Computed values

1. Cr1 Fe2 N1 Sc1 (#123), using the MoFe2ScN cell parameters: HSE06 magnetic moment 0.6 μB/atom
2. B6 Fe1 Ti2 (#166): SCAN magnetic moment 0.4 μB/atom
3. F6 Ga1 In1 Mn1 (#149), biaxially strained by +3% in the (0001) plane, cell otherwise fixed: HSE06 magnetic moment 0.6 μB/atom
4. Fe7 Pd1 (#229): LDA magnetic moment 2.0 μB/atom
5. ordered MnSb0.2As0.8 (#71): HSE06 magnetic moment 2.0 μB/atom
6. Co1 O12 Sc6 (#148): r²SCAN magnetic moment 0.2 μB/atom
7. Mn4 Sc1 Ti1 (#216): LDA+SOC magnetic moment 0.2 μB/atom
8. Cd3 Mn2 Se1 Te4 (#119): LDA+U+SOC (remark: not the ground state) magnetic moment 1.0 μB/atom